Simulation summary

According to r²SCAN+rVV10, strontium copper silver antimonide (SrCuAgSb2) (space group I-4m2) has an absolute value of eQV_zz/h at the antimony nucleus of 350 MHz and a position of the highest-frequency peak in the antimony NQR spectrum of 105 MHz.